{"compound": "Sn6TeSe3S4", "space_group": "No. 1", "method": "PET-OMat-S (machine-learned potential)", "transverse speed of sound in a polycrystal [km/s]": 1.209, "elastic Debye temperature [K]": 132.0}
{"compound": "InGa2Al3Sb6", "space_group": "No. 6", "system": "neutral Ga(Al) center (site 3 of 3), 48-atom cell, from the pure elements", "method": "r²SCAN", "formation energy [eV]": 0.1}
{"compound": "La2Co2B3C", "space_group": "No. 1", "method": "MACE-MPA-0 (machine-learned potential)", "bulk modulus [GPa]": 137}
{"compound": "PdNiF6(10-10) surface", "space_group": "No. 148", "system": "5.7 Å film", "method": "HSE12", "largest spin moment on one atom [μB]": 1.737}
{"compound": "Zr5RhZn4(110) surface", "space_group": "No. 123", "system": "7.0 Å film", "method": "GGA-PBEsol", "density of states within about 0.2 eV of the Fermi level [states/eV per atom]": 1.128}
{"compound": "Li2H6PtO6", "space_group": "No. 147", "system": "free-standing 2D crystal, 1 layer", "method": "rev-vdW-DF2", "ionization energy [eV]": 5.0}
{"compound": "Hf4MoWSi4", "space_group": "No. 83", "method": "DFT-LDA", "remark": "doubtful: it includes the strain energy of another functional's geometry", "energy of mixing from Hf2WSi2 and Hf2MoSi2 in the P4/mbm structure [meV/atom]": 7.723}
{"compound": "Rb2KCu3AsP", "space_group": "No. 160", "method": "HSE", "calculated band gap [eV]": 2.1}
{"compound": "NbCu4", "space_group": "No. 87", "method": "PBEsol+DMFT", "largest lasting moment of a d shell in the paramagnet [μB]": 0.280, "largest instantaneous moment of a d shell [μB]": 1.798, "mass enhancement of the quasiparticles": 1.143}
{"compound": "Cd3Sn2PbAs3Sb3", "space_group": "No. 8", "method": "GGA-PBEsol", "density of states within about 0.4 eV of the Fermi level [states/eV per atom]": 0.154, "shear modulus (Hill average) [GPa]": 15.62, "Young's modulus (Hill average) [GPa]": 41.88, "highest zone-centre vibration of the computed cell [cm⁻¹]": 216.2, "energy of mixing from CdSnAsSb and CdPbAsSb in the R3m structure [meV/atom]": -0.653, "Poisson's ratio (Hill average)": 0.341}
{"compound": "Ca3Ga5", "space_group": "No. 11", "system": "neutral H(i) center, 32-atom cell", "method": "r2SCAN-L", "density of states within about 0.4 eV of the Fermi level [states/eV per atom]": 0.314}
{"compound": "Ru8PtRh3", "space_group": "P1", "system": "close pair", "method": "HSE", "density of states within about 0.4 eV of the Fermi level [states/eV per atom]": 0.767}